{"formula": "RuCo", "sg": "Pm-3m", "xc": "vdW-DF", "remark": "doubtful: it includes the strain energy of another functional's geometry", "enthalpy of formation [eV per atom]": 0.38}
{"formula": "La2Ti2O7", "sg": "Cmc21", "xc": "DFT (PBEsol)", "CBM effective mass [m_e]": 1.40}
{"formula": "Mg3ZnSn2O8", "sg": "R-3m", "xc": "PBE0@PBE", "calculated band gap [eV]": 3.87}
{"formula": "GaBAsSb", "sg": "R3m", "xc": "DFT (PBE)", "crystal density [g/cm³]": 5.665, "mean NN distance [Å]": 2.282, "lattice constant a [Å]": 3.338, "unit-cell parameter c [Å]": 25.27, "mean distance between the boron site and the 4 closest atoms [Å]": 2.116}